compound  symmetry  system  method  result
Zr2TiPd2Ni2As4  P1, #1  neutral native nickel interstitial (Ni_i), supercell size: 33 atoms  SCAN+rVV10  theoretical occupied-unoccupied gap 0.000 eV
MgYAu2Zn2  P-3m1, #164  cadmium dopant on a zinc site (Cd_Zn), site fraction 1/12  HSE06  D(E) averaged from about 0.4 eV below to about 0.4 eV above EF 0.370 states/eV per atom
SrScAgSSe2  Cmcm, #63  -  r²SCAN  Debye temperature from elastic wave velocities 281.8 K
La3ScO6  Cmc21, #36  phosphorus dopant on an oxygen site (P_O) (site 1 of 4), site fraction 1/24  r²SCAN  total spin moment per cell 1 μ_B; highest spin magnetic moment among all atomic sites 0.444 μ_B